Simulation summary

With DFT-r2SCAN, we obtain for ErAu$_{4}$ (space group I4/m) a reflectance (450 nm) of 56 %, a reflectance (550 nm) of 59 %, a reflectance (633 nm) of 60 % and a reflectance (650 nm) of 61 %.